gallium substituting for hafnium near the interface of amorphous HfO2 on amorphous In3GaZn2O8 (within a-HfO2, 1.2 Å beyond interface 2, first shell of 6 O) was studied in HISS (remark: one site in one model; involves a charge at which the stack's own anions bond to each other; the same calculation in HSE06 missed its lab check), where its ε(+1/-1) − E_VBM, a-In3GaZn2O8 equals 2.25 eV.